| formula | space group | method | remark | highest spin magnetic moment among all atomic sites [Bohr magnetons] | measured |
|---|---|---|---|---|---|
| Mn2SeO5 | C2/m | DFT (r2SCAN) | - | 4.500 | - |
| rutile NiF2 | - | DFT (PBEsol) | not the ground state | 1.699 | ordered moment = 2 μB (tetragonal, for Ni, 23 K) |